Simulation summary

Crystal  Case  Theory  Remark  Quadrupole coupling C_Q of ¹⁷O [MHz]  Field-gradient asymmetry η
amorphous In-Zn-O with In:Zn = 2:1  O atom (bonded to 2 In and 2 Zn at 1.99 to 2.22 Å), defect-free, melt-quenched sample 4  r2SCAN  such values missed their lab check; a learned potential made the glass  2.08  0.86